DFT results

DFT (PBEsol) predicts that Ru3Co3Ni2 in Immm, no. 71 has a volume per atom of 11.5 Å3/atom.

mBEEF gives silicon disulfide in C2/m, no. 12 (remark: doubtful: it includes the strain energy of another functional's geometry) a heat of formation of -0.42 eV per atom. In experiments on SiS2 (Ibam), the formation enthalpy is -250.6 kJ/mol, or -0.8658 eV/atom (298 K).

PET-MAD-S 1.6 (machine-learned potential) gives LaKF4 in P4/mmm, no. 123 a heat of formation of -4.04 eV per atom.

DFT (PBEsol) predicts that Ga2AlNP2 in P3m1 has a volume per atom of 17.1 Å3/atom.